{"compound": "Ti-doped Σ27 (115)[1-10] symmetric tilt grain boundary in fcc Cu", "system": "on Cu sites, solute coverage 3.01 atoms/nm²", "method": "DFT (r2SCAN)", "remark": "may depend on the cell's size", "closest Ti-Ti approach [Å]": 2.53, "d_min(Ti-Cu) [Å]": 2.62, "net atomic charge of the Ti solute from Bader analysis [e]": 1.11, "dilation normal to the GB plane relative to the clean GB [Å]": 0.10}